First-principles data

A neutral Bi-on-In antisite (14-fold site) in In2Bi (space group P63/mmc) (36-atom cell, In-rich) was studied in RPBE (remark: doubtful: it includes the strain energy of another functional's geometry), where its formation energy E_f equals 0.0 eV.
A neutral Te antisite on the S site (site 1 of 3) in Sb2STe2 (space group P1, no. 1) (vs. pure elements, 30 atoms/cell) was studied in PBE+D3, where its formation energy E_f equals 0.1 eV.
Within revPBE, a neutral vacant O site (site 2 of 8) in SiO2 (space group P1, no. 1) (Si-rich case, periodic cell with 24 atoms) (remark: doubtful: it includes the strain energy of another functional's geometry) is found to have a formation energy E_f of 1.3 eV.
Within DFT (PBEsol), a neutral vacant W site (next to 6 Ge and 4 Si) in W4Ge3Si5 (space group Amm2, no. 38) (vs. pure elements, 24 atoms/cell) is found to have a formation energy E_f of 2.6 eV.
A neutral In interstitial in InAlS3 (space group P63/mmc) (30-atom cell, from the pure elements) was studied in DFT (LDA), where its formation energy E_f equals 2.2 eV.
A neutral Zr antisite on the Ta site (site 2 of 2) in ZrTa4C5 (space group R-3m, no. 166) (vs. pure elements, 40 atoms/cell) was studied in r2SCAN+SOC (remark: doubtful: it includes the strain energy of another functional's geometry), where its formation energy E_f equals -0.6 eV.
A neutral P antisite on the S site (site 2 of 3) in TiP2S6 (space group Fdd2, no. 43) (vs. pure elements, 36 atoms/cell) was studied in DFT (PBEsol), where its formation energy E_f equals 2.1 eV.
A neutral vacant Ti site in TiSnS3Te (space group P3m1, no. 156) (vs. pure elements, 24 atoms/cell) was studied in PBE+D3(BJ), where its formation energy E_f equals 4.1 eV.
A neutral vacant Si site (next to 1 Ge, 1 Mo, 4 Si and 4 W) in W2MoGeSi5 (space group Cm, no. 8) (vs. pure elements, 27 atoms/cell) was studied in DFT (PBEsol), where its formation energy E_f equals 2.9 eV.
A neutral Ga vacancy (site 2 of 4) in ScGa2N3 (space group P3m1) (48-atom cell, from the pure elements) was studied in DFT (LDA), where its formation energy E_f equals 7.7 eV.
Within revPBE, a neutral Li self-interstitial in Li2TaNbO6 (space group R3, no. 146) (vs. pure elements, 40 atoms/cell) (remark: doubtful: it includes the strain energy of another functional's geometry) is found to have a formation energy E_f of -0.3 eV.
Within DFT (PBEsol), a neutral vacant Sc site (site 2 of 3) in Sc5In2N7 (space group C2/m, no. 12) (vs. pure elements, 42 atoms/cell) (remark: doubtful: it includes the strain energy of another functional's geometry) is found to have a formation energy E_f of 9.2 eV.
Within DFT (LDA), a neutral vacant As site (site 6 of 6) in GaAlAs2 (space group Cm, no. 8) (vs. pure elements, 36 atoms/cell) (remark: doubtful: it includes the strain energy of another functional's geometry) is found to have a formation energy E_f of 3.4 eV.
Within DFT (PBEsol), a neutral Mg vacancy in MgZnO2 (space group P-4m2) (32-atom cell, from the pure elements) is found to have a formation energy E_f of 8.4 eV.
A neutral Cu vacancy (site 4 of 4) in InCu7O4 (space group C2/m) (24-atom cell, from the pure elements) was studied in DFT (r2SCAN), where its formation energy E_f equals 0.5 eV.
Within PET-OMat-S (machine-learned potential), a neutral vacant As site in CuPt-ordered Ga2PAs (vs. pure elements, 28 atoms/cell) is found to have a formation energy E_f of 2.7 eV.
A neutral vacant C site in Ti2AlC MAX phase (space group P63/mmc, no. 194) (vs. pure elements, 32 atoms/cell) was studied in DFT (PBE), where its formation energy E_f equals 2.9 eV.
A neutral Te antisite on the Sb site (next to 1 Se and 5 Te) in Bi2Sb2SeTe5 (space group P1, no. 1) (vs. pure elements, 30 atoms/cell) was studied in DFT (LDA), where its formation energy E_f equals 0.8 eV.
Within DFT (LDA), a neutral S self-interstitial in PbS2 (space group I4/mcm, no. 140) (S-rich case, periodic cell with 24 atoms) (remark: doubtful: it includes the strain energy of another functional's geometry) is found to have a formation energy E_f of 1.0 eV.
Within DFT (PBE), a neutral H vacancy in V2H (space group I41/amd) (24-atom cell, V-rich) (remark: doubtful: it includes the strain energy of another functional's geometry) is found to have a formation energy E_f of 0.2 eV.
Within SCAN, a neutral Cu vacancy in MgCu2 (space group Fd-3m) (24-atom cell, Cu-rich) (remark: doubtful: it includes the strain energy of another functional's geometry) is found to have a formation energy E_f of 1.3 eV.
A neutral B self-interstitial in cristobalite-type BPO4 (space group I-4, no. 82) (vs. pure elements, 30 atoms/cell) was studied in DFT (PBEsol) (remark: doubtful: it includes the strain energy of another functional's geometry), where its formation energy E_f equals 4.1 eV.
A neutral Mg vacancy (site 1 of 2) in MgS (space group P63mc) (32-atom cell, S-rich) was studied in PET-OMat-S (machine-learned potential), where its formation energy E_f equals 2.8 eV.
Within DFT (LDA), a neutral vacant P site (site 1 of 4) in Al5P4As (space group R3m, no. 160) (vs. pure elements, 30 atoms/cell) (remark: doubtful: it includes the strain energy of another functional's geometry) is found to have a formation energy E_f of 4.4 eV.